Compound & Case & Theory & Remark & Result \\
\hline
amorphous form of InGaZnO$_{4}$ & O atom (bonded to 2 In, 1 Ga and 1 Zn; 3.93 Å from the defect) at an O vacancy (charge 0; the missing O was bonded to 1 In and 2 Ga; nearest metals Ga at 1.6 Å, Ga at 1.8 Å, In at 2.3 Å, Zn at 2.9 Å and Zn at 3.0 Å) & HSE06 on r2SCAN geometries & such values missed their lab check; a learned potential made the glass & nuclear quadrupole coupling constant C_Q of ¹⁷O 4.80 MHz \\
amorphous mixed oxide of indium, gallium and zinc in the atomic proportions 5:1:3 & O atom (bonded to 3 In and 1 Zn at 1.95 to 2.23 Å), sample 2, generated by quenching, no defect introduced & HSE06 on r2SCAN geometries & such values missed their lab check; a learned potential made the glass & nuclear quadrupole coupling constant C_Q of ¹⁷O 2.11 MHz \\
amorphous mixed oxide of indium, gallium and zinc in the atomic proportions 2:1:1 & O atom (bonded to 2 In, 1 Ga and 1 Zn; to 2 In and 1 Ga without the defect; 3.91 Å from the defect) at an O vacancy (charge +2; the missing O was bonded to 3 In and 1 Zn; nearest metals In at 2.2 Å, In at 2.6 Å, Zn at 2.7 Å, In at 2.7 Å and In at 3.3 Å) & LAK on r2SCAN geometries & such values missed their lab check; a learned potential made the glass; includes a lasting rearrangement of the glass & nuclear quadrupole coupling constant C_Q of ¹⁷O 4.21 MHz \\
amorphous mixed oxide of indium, gallium and zinc in the atomic proportions 1:3:2 & O atom (bonded to 2 Ga; to 2 Ga and 1 Zn without the defect; 1.47 Å from the defect) at interstitial H (charge -1; as a hydroxyl; nearest metals Zn at 2.2 Å, Ga at 2.5 Å, Ga at 2.7 Å, In at 2.8 Å and Ga at 3.0 Å) & HSE06 on r2SCAN geometries & such values missed their lab check; a learned potential made the glass; it may ionize in a larger cell; metals trap two of the electrons, and in HSE06 such forms are almost never as stable as charge +1; includes a lasting rearrangement of the glass; the sign means little, as η is near 1 & nuclear quadrupole coupling constant C_Q of ¹⁷O -4.96 MHz \\
amorphous mixed oxide of indium, gallium and zinc in the atomic proportions 1:1:2 & O atom (bonded to 4 In; 2.77 Å from the defect) at an O vacancy holding one H (charge +1; as H on metal; the missing O was bonded to 2 In and 2 Zn; nearest metals Zn at 1.8 Å, In at 2.1 Å, In at 2.3 Å, Zn at 2.5 Å and In at 3.1 Å) & HSE06 on r2SCAN geometries & such values missed their lab check; a learned potential made the glass & nuclear quadrupole coupling constant C_Q of ¹⁷O 4.78 MHz \\
amorphous In-Ga-Zn oxide (In:Ga:Zn = 3:1:2) & O atom (bonded to 2 In and 2 Zn; 3.14 Å from the defect) at interstitial H (charge -1; as a hydroxyl; nearest metals Ga at 2.4 Å, In at 2.6 Å, Zn at 2.7 Å, In at 2.7 Å and In at 2.9 Å) & LAK on r2SCAN geometries & such values missed their lab check; a learned potential made the glass; metals trap two of the electrons, and in HSE06 such forms are almost never as stable as charge +1; includes a lasting rearrangement of the glass & nuclear quadrupole coupling constant C_Q of ¹⁷O 1.17 MHz \\
amorphous In-Ga-Zn oxide (In:Ga:Zn = 2:2:1) & O atom (bonded to 2 In and 1 Ga; 2.70 Å from the defect) at interstitial H (charge -1; as H on metal; nearest metals In at 1.9 Å, In at 2.0 Å, In at 2.2 Å, Zn at 2.9 Å and Ga at 3.2 Å) & LAK on r2SCAN geometries & such values missed their lab check; a learned potential made the glass; usually not the lowest form at this charge & nuclear quadrupole coupling constant C_Q of ¹⁷O 4.36 MHz \\
amorphous form of Ga$_{2}$O$_{3}$ & O atom (bonded to 3 Ga at 1.88 to 2.11 Å), sample 3, generated by quenching, no defect introduced & r2SCAN & such values missed their lab check; a learned potential made the glass & nuclear quadrupole coupling constant C_Q of ¹⁷O 3.07 MHz; quadrupole asymmetry parameter η 0.74 \\